First-principles data

perovskite SrTiO3 supercell of 4 formula units with 1 Ti replaced by Ga and 1 H added interstitially, lowest in energy of the configurations tested, no applied stress, space group Pm
functional: HSE06 on r²SCAN+rVV10 geometries
remark: not checked against measurements
calculated bandgap energy: 3.39 eV

polar orthorhombic Hf0.5Zr0.5O2 with Ge substituting for 6.25% of the cations, ε = +2% (biaxial), (001) film, Hf15Zr15Ge2O64 SQS supercell, uniform P reversal, spacer and polar layers trading places
functional: HSE06 on r²SCAN+rVV10 geometries
calculated bandgap energy (at the transition state): 5.63 eV

wurtzite GaN with 8.33% Sc on the cation sublattice, biaxially strained (+2%) (0001) film, single Ga44Sc4N48 SQS, coherent polarization reversal through the layered hexagonal phase
functional: HSE06 on r²SCAN+rVV10 geometries
calculated bandgap energy (at the transition state): 2.97 eV

wurtzite GaN with 33.3% Y on the cation sublattice, film orientation (0001), -2% biaxial strain, Ga32Y16N48 simulation cell, one quasi-random structure
functional: PBEsol
remark: the same calculation in HSE06 missed its lab check
calculated bandgap energy (counting any defect levels): 1.88 eV

Sm-doped m-Hf0.5Zr0.5O2 (P21/c), 12.5 cat% Sm, with 3.12% compensating O vacancies, cell and ions relaxed to zero stress, single Hf14Zr14Sm4O62 SQS cell
functional: HSE06 on r²SCAN+rVV10 geometries
remark: not checked against measurements; 4f levels left out
calculated bandgap energy (counting any defect levels): 5.20 eV

monoclinic P21/c ZrO2 co-doped with La (6.25%) and W (3.12%) on the cation sublattice, cell and ions relaxed to zero stress, single Zr29La2WO64 SQS cell
functional: r²SCAN+rVV10
remark: not checked against measurements
calculated bandgap energy (counting any defect levels): 2.97 eV

Sn-doped tetragonal ZrO2 (P42/nmc) with 37.5% of the cation sites substituted, cell and ions relaxed to zero stress, single Zr20Sn12O64 SQS cell
functional: HSE06
remark: not checked against measurements; the tetragonal cell is distorted, and is tetragonal only on average
calculated bandgap energy (counting any defect levels): 4.98 eV

polar orthorhombic HfO2 with Te substituting for 6.25% of the cations, cell and ions relaxed to zero stress, single Hf30Te2O64 SQS cell
functional: HSE06 on r²SCAN+rVV10 geometries
remark: not checked against measurements
calculated bandgap energy (counting any defect levels): 4.85 eV

Sc-doped, O-deficient tetragonal Hf0.5Zr0.5O2 (P42/nmc) with Sc on 6.25% of cation sites and compensating vacancies on 1.56% of O sites, coherent with the (111) plane of the polar phase at -2% biaxial strain, in its own most stable orientation, one SQS supercell (Hf15Zr15Sc2O63)
functional: LDA
remark: not checked against measurements
calculated bandgap energy (counting any defect levels): 4.05 eV

bulk tetragonal (P42/nmc) HfO2, clamped to the polar phase's lattice in its (100) plane, pseudocubic indices, fourfold axis in the plane along the polar phase's long axis
functional: HSE06 on r²SCAN+rVV10 geometries
remark: not checked against measurements
calculated bandgap energy: 6.28 eV

wurtzite AlN with 33.3% Gd on the cation sublattice, cell and ions relaxed to zero stress, single Al32Gd16N48 SQS cell
functional: HSE06 on r²SCAN+rVV10 geometries
remark: this method missed its lab check; 4f levels left out
calculated bandgap energy (counting any defect levels): 3.68 eV

NaCl-type GaN with calcium substituting for 6.25% of the cations and charge-balancing vacancies at 2.08% of the nitrogen positions, cell and ions relaxed to zero stress, single Ga45Ca3N47 SQS cell
functional: HSE06 on r²SCAN+rVV10 geometries
remark: this method missed its lab check
calculated bandgap energy (counting any defect levels): 2.31 eV

copper nitride (space group #221)
functional: rev-vdW-DF2
remark: on a k-mesh that can miss the band edges
calculated bandgap energy: 0.44 eV
experiment: band gap 1.75 eV

tetragonal (P42/nmc) Hf0.5Zr0.5O2 with Sr on 3.12% of the cation sites and compensating vacancies on 1.56% of the O sites, clamped to the polar phase's (001) plane at -2% biaxial strain, in its own lowest orientation, one quasi-random Zr16Hf15SrO63 cell
functional: HSE06 on r²SCAN+rVV10 geometries
remark: not checked against measurements
calculated bandgap energy (counting any defect levels): 5.68 eV

polar orthorhombic (Pca21) Hf0.5Zr0.5O2 with Al on 3.12% of the cation sites, Y on 3.12% of the cation sites and compensating vacancies on 1.56% of the O sites, stress-free, one quasi-random Hf15Zr15AlYO63 cell
functional: r2SCAN
remark: not checked against measurements
calculated bandgap energy (counting any defect levels): 4.22 eV

polar orthorhombic HfO2 with Ce substituting for 6.25% of the cations, (111) epitaxial film, biaxial strain of -3%, alloy modelled by one Hf30Ce2O64 SQS, spatially uniform switching via a tetragonal structure
functional: HSE06 on r²SCAN+rVV10 geometries
calculated bandgap energy (at the transition state): 4.25 eV

polar orthorhombic Hf0.5Zr0.5O2 with Ti substituting for 25% of the cations, cell and ions relaxed to zero stress, single Hf12Zr12Ti8O64 SQS cell
functional: HSE06 on r²SCAN+rVV10 geometries
remark: not checked against measurements
calculated bandgap energy (counting any defect levels): 4.34 eV

polar orthorhombic ZrO2 (space group 29) with cation-site Y at 6.25% and compensating O vacancies on 1.56% of the O sublattice, ε = +1% (biaxial), (001) film, Zr30Y2O63 SQS supercell, uniform P reversal, spacer and polar layers trading places
functional: HSE06 on r²SCAN+rVV10 geometries
calculated bandgap energy (at the transition state): 5.15 eV

Ruddlesden-Popper form of Ca3Hf2O7, (001) film at -2% biaxial strain, space group Cmc21
functional: HSE06 on r²SCAN+rVV10 geometries
remark: not checked against measurements
calculated bandgap energy: 6.22 eV

NaCl-type MgO–BeO superlattice with (001) orientation, 3/1 cation-layer period, stress-free, P21 symmetry
functional: HSE06 on r²SCAN+rVV10 geometries
remark: not checked against measurements; functionals give different space groups
calculated bandgap energy: 6.35 eV

polar orthorhombic ZrO2 (space group 29) with cation-site Ga at 6.25% and compensating O vacancies on 1.56% of the O sublattice, σ = 0, Zr30Ga2O63 SQS (one configuration), lowest path found for P reversal of 32 f.u., no constraint on the path
functional: HSE06 on r²SCAN+rVV10 geometries
calculated bandgap energy (at the transition state): 5.09 eV

Zn/Ta co-substituted wurtzite AlN with cation-site fractions of 25% Zn and 12.5% Ta, σ = 0, Al30Zn12Ta6N48 SQS (one configuration), lowest path found for P reversal of 48 f.u., no constraint on the path
functional: HSE06 on r²SCAN+rVV10 geometries
calculated bandgap energy (at the transition state): 2.52 eV

polar orthorhombic Hf0.5Zr0.5O2 (space group 29) with cation-site Y at 18.8% and compensating O vacancies on 4.69% of the O sublattice, cell and ions relaxed to zero stress, single Hf13Zr13Y6O61 SQS cell
functional: HSE06
remark: not checked against measurements; the polar phase is strongly distorted; a more distorted form of the stress-free polar phase is lower
calculated bandgap energy (counting any defect levels): 5.39 eV

Al0.67Sc0.33N with 16.7% cation-site In doping in the layered-hexagonal (h-BN-type) phase, layers held planar, cell and ions relaxed to zero stress, single Al24Sc16In8N48 SQS cell
functional: LDA
remark: the same calculation in HSE06 missed its lab check
calculated bandgap energy (counting any defect levels): 1.73 eV

monoclinic (P21/c) ZrO2 with Ce on 6.25% of the cation sites, with the dopants filling adjacent cation planes in turn, normal to the polar phase's c axis, stress-free, Zr30Ce2O64 cell
functional: LDA
remark: not checked against measurements
calculated bandgap energy (counting any defect levels): 2.24 eV

antipolar orthorhombic (Pbca) HfO2 with Zr on 25% of the cation sites, with the dopants filling adjacent cation planes in turn, normal to the polar phase's c axis, Hf24Zr8O64 periodic cell, no epitaxial constraint, relaxed lattice
functional: HSE06 on r²SCAN+rVV10 geometries
calculated bandgap energy (counting any defect levels): 5.72 eV

wurtzite AlN with Mg on 25% of the cation sites and Zr on 25% of the cation sites, with the dopants filling adjacent basal planes in turn, stress-free, Al24Mg12Zr12N48 cell
functional: LDA
remark: the same calculation in HSE06 missed its lab check
calculated bandgap energy (counting any defect levels): 1.78 eV

o-Hf0.5Zr0.5O2 (Pca2₁, polar), coherent with the (001) plane of the polar phase at -1% biaxial strain, in its own most stable orientation, one SQS supercell (Hf16Zr16O64)
functional: r2SCAN
remark: not checked against measurements
calculated bandgap energy: 4.59 eV

monoclinic P21/c ZrO2 co-doped with Al (12.5%) and W (6.25%) on the cation sublattice, cell and ions relaxed to zero stress, single Zr26Al4W2O64 SQS cell
functional: HSE06
remark: not checked against measurements
calculated bandgap energy (counting any defect levels): 4.21 eV

polar orthorhombic HfO2 (space group 29) with cation-site Ba at 6.25% and compensating O vacancies on 3.12% of the O sublattice, cell and ions relaxed to zero stress, single Hf30Ba2O62 SQS cell
functional: PBEsol
remark: not checked against measurements
calculated bandgap energy (counting any defect levels): 3.81 eV

α-PbO2-type TiO2 with 2 Mg for Ti and 2 O vacancies in 8 formula units, space group P1, fully optimized lattice, most stable atomic arrangement found
functional: HSE06 on r²SCAN+rVV10 geometries
remark: not checked against measurements; the α-PbO2-type cell is probably only metastable; the α-PbO2-type cell is partly reconstructed; the α-PbO2-type cell's phonons weren't tested
calculated bandgap energy: 4.51 eV

8-formula-unit cell of α-PbO2-phase TiO2 containing 1 Al and 1 Sb in place of Ti atoms, space group C2, fully optimized lattice, most stable atomic arrangement found
functional: HSE06 on r²SCAN+rVV10 geometries
remark: not checked against measurements; the α-PbO2-type cell's phonons weren't tested
calculated bandgap energy: 3.78 eV